Within optB88-vdW//rev-vdW-DF2, RuOF4/Ru(0001) (remark: the same calculation in rev-vdW-DF2 missed its lab check) is found to have an adsorption energy E_ads (negative = bound) of -4.69 eV and an E_f (vs. Ru(s), HF(g), H2O(g), H2(g)) of -0.32 eV.
The recoil ejection of F from the surface of F-covered Si(111) with one F adsorbed on each first-layer Si atom (kick along the outward normal to the F atom, which has 1 F-Si bond to the surface and is outermost, 1.15 nm² cell at 0 K) was studied in r2SCAN molecular dynamics (remark: this method missed its lab check on differences between elements' cohesive energies), where its recoil ejection threshold equals 6.66 eV and its ratio of threshold recoil energy to frozen-atom removal energy equals 1.16.